Simulation summary

Calculations on CuInSe2 (P-4m2) (+2% biaxial strain in the (001) plane) with WC yield a lowest optical-branch frequency at the BZ center (negative for an imaginary mode) of 49.88 cm⁻¹. With PBE, we obtain for Ti2N2O (Cmc21) a lowest optical-branch frequency at the BZ center (negative for an imaginary mode) of 114.0 cm⁻¹, an average high-frequency dielectric constant of 5.993 and an isotropically averaged refractive index n(λ → ∞) of 2.448. With PBEsol, we obtain for Li4SiO4 (Cmcm) a lowest optical-branch frequency at the BZ center (negative for an imaginary mode) of 94.45 cm⁻¹, an average high-frequency dielectric constant of 2.779 and an isotropically averaged refractive index n(λ → ∞) of 1.667. Experiment gives Li4SiO4 (P21/m) a refractive index of 1.6 (single value listed). With PBEsol, we obtain for NiW2 (Fm-3m) a lowest optical-branch frequency at the BZ center (negative for an imaginary mode) of 130.4 cm⁻¹.